DFT results

MN12-L run on tetragonal B2CNi2Y (#139) finished: D(E) averaged from about 0.4 eV below to about 0.4 eV above E_F = 0.420 states/eV per atom
BEEF-vdW run on orthorhombic Au2BiIn (#38) finished: D(E) averaged from about 0.4 eV below to about 0.4 eV above E_F = 0.418 states/eV per atom
LAK run on orthorhombic ordered HfTe0.5Se0.5 (#26) finished: D(E) averaged from about 0.4 eV below to about 0.4 eV above E_F = 0.308 states/eV per atom
r2SCAN meta-GGA run on LaCoGe2Si (I4mm) finished: D(E) averaged from about 0.4 eV below to about 0.4 eV above E_F = 0.359 states/eV per atom
DFT (PBEsol) run on monoclinic Fe7HfZr (#12), m/n superlattice, m = 2, n = 2 finished: D(E) averaged from about 0.4 eV below to about 0.4 eV above E_F = 1.053 states/eV per atom, spin polarization ratio near the Fermi energy = -20.37 %, largest atomic spin magnetic moment = 2.127 μB
LDA (VWN) run on Zr2PdPtCu2In2 (P-4m2), 1 + 1 superlattice finished: D(E) averaged from about 0.4 eV below to about 0.4 eV above E_F = 0.439 states/eV per atom
DFT-LDA run on orthorhombic Ag5Sn (#65) finished: D(E) averaged from about 0.4 eV below to about 0.4 eV above E_F = 0.286 states/eV per atom
DFT (PBEsol) run on cubic Nb3Tl (#223) finished: D(E) averaged from about 0.4 eV below to about 0.4 eV above E_F = 1.308 states/eV per atom